Computed values

At the LDA level, Bi1 Ga1 In1 Sb1 (space group I212121) (remark: doubtful: it includes the strain energy of another functional's geometry) shows a mixing enthalpy with respect to I-42d In2SbBi and I-42d Ga2SbBi of 12.34 meV per atom.